DFT results

Within RPBE, self-diffusion of Ag along the fcc Ag Σ5 (210)[001] symmetric tilt grain boundary (remark: the same calculation in r2SCAN missed its lab check) is found to have a vacancy migration barrier along [001] (Ag vacancy) of 0.29 eV and an Ag self-interstitial migration energy along [001] of 0.18 eV.